DFT results

B3LYP-D4/C-PCM with 12 explicit outer waters gives the aqueous species Ba(H3SiO4)(H2O)7⁺ (dodecahedral, singlet, ligand bound by 1 OH, protonated at O ×2 and coordinated O; ligand, in any protonation state: silicate) a mean bond length from Ba to the ligand's OH of 2.956 Å, a mean bond length ⟨Ba–Ow⟩ of 2.856 Å, a number of solute–H···OH₂ hydrogen bonds to the outer waters of 13 and a number of solute–outer water hydrogen bonds with the solute as acceptor of 6.